Computed values

compound	space group	system	functional	result
Na$_3$Bi$_2$	C2/c, monoclinic	+1.2% uniaxial strain along [100]	DFT-PBEsol	lattice parameter a 8.593 Å; unit cell dimension b 8.810 Å; c-axis lattice parameter 8.131 Å; density 5.393 g/cm3; average nearest-neighbor distance ⟨d$_{NN}$⟩ 3.184 Å; shortest Na–X distance (X in the first shell) 3.234 Å
MgZnSe2	P63mc	+1.2% biaxial strain in the (0001) plane	DFT (LDA)	lattice parameter a 4.091 Å; c-axis lattice parameter 13.16 Å; density 4.311 g/cm3; average nearest-neighbor distance ⟨d$_{NN}$⟩ 2.458 Å; shortest Se–X distance (X in the first shell) 2.420 Å; maximum distance from Se to its first-shell neighbors 2.557 Å
Tl$_3$NbS$_2$Se$_2$	Fmm2, orthorhombic	-2.4% biaxial strain in the (001) plane	DFT-PBEsol	lattice parameter a 10.21 Å; unit cell dimension b 10.97 Å; c-axis lattice parameter 7.844 Å; density 7.020 g/cm3; average nearest-neighbor distance ⟨d$_{NN}$⟩ 2.582 Å; shortest Tl–X distance (X in the first shell) 3.002 Å
LiNbS3	R-3c	at 16 GPa	DFT-PBEsol	lattice parameter a 6.194 Å; c-axis lattice parameter 14.76 Å; density 3.983 g/cm3; average nearest-neighbor distance ⟨d$_{NN}$⟩ 2.250 Å; average S-site bond length (3 nearest neighbors) 2.301 Å
SnSi$_2$CGe$_2$	Imm2, orthorhombic	+1.2% biaxial strain in the (100) plane	DFT-PBE	lattice parameter a 3.821 Å; unit cell dimension b 11.46 Å; c-axis lattice parameter 5.491 Å; density 4.588 g/cm3; average nearest-neighbor distance ⟨d$_{NN}$⟩ 2.147 Å; shortest Sn–X distance (X in the first shell) 2.309 Å
WMoSe2Te2	P3m1	-0.8% uniaxial strain along [1-100]	rev-vdW-DF2	lattice parameter a 3.399 Å; c-axis lattice parameter 27.17 Å; density 8.426 g/cm3; average nearest-neighbor distance ⟨d$_{NN}$⟩ 2.607 Å; shortest Mo–X distance (X in the first shell) 2.548 Å; maximum distance from Mo to its first-shell neighbors 2.722 Å
TlSe-type TlInS2	I4/mcm	-	DFT-r2SCAN	lattice parameter a 7.902 Å; c-axis lattice parameter 6.699 Å; density 6.087 g/cm3; average nearest-neighbor distance ⟨d$_{NN}$⟩ 2.711 Å; shortest S–X distance (X in the first shell) 2.499 Å; maximum distance from S to its first-shell neighbors 2.499 Å
VGe$_2$Sb	R3m, rhombohedral	+0.8% biaxial strain in the (0001) plane	DFT-PBEsol	lattice parameter a 3.661 Å; c-axis lattice parameter 19.98 Å; density 6.827 g/cm3; average nearest-neighbor distance ⟨d$_{NN}$⟩ 2.577 Å; shortest Ge–X distance (X in the first shell) 2.525 Å; maximum distance from Ge to its first-shell neighbors 3.024 Å